{"formula": "Y4GaS2", "sg": "No. 63", "xc": "DFT (r2SCAN)", "electrons per atom (filled shells, Y 4d)": 2.1, "band centre from the Fermi level (filled shells, Y 4d) [eV]": -2.50, "electrons per atom (filled shells, Ga 4s)": 1.2, "band centre from the Fermi level (filled shells, Ga 4s) [eV]": -6.13, "electrons per atom (filled shells, Ga 4p)": 2.6, "band centre from the Fermi level (filled shells, Ga 4p) [eV]": -1.55}